Calculated properties

* Si in place of C close to the boundary between the SiO$_2$ film and the 4H-SiC(1$\bar{1}$00) substrate, 0.7 Å into the 4H-SiC from interface 1, at a site bonded to 4 Si: HSE (remark: one site in one model; includes a wider rearrangement of the stack; a charge may be bound only by the small cell; this method missed its lab check) +1/0 trap level above the valence band edge of 4H-SiC 0.69 eV, +1/0 ionization level below the CBM of 4H-SiC 2.44 eV, (+1/0) charge transition level above the a-SiO$_2$ VBM 2.84 eV, trap depth below the conduction band of amorphous SiO$_2$, +1/0 transition 4.63 eV
* interstitial oxygen close to the interface of Al$_2$O$_3$ with the (0001) face of 4H-SiC, 5.2 Å into the amorphous Al2O3 from interface 2, the C face, (000-1), of 4H-SiC against Al2O3, bonded to 2 Al at charge 0, bonded to 3 Al at charge -2: HISS (remark: one site in one model; a metastable level in HSE06; the defect moves or rebonds away from this site; the same calculation in HSE06 missed its lab check) 0/-1 trap level above the valence band edge of 4H-SiC 1.45 eV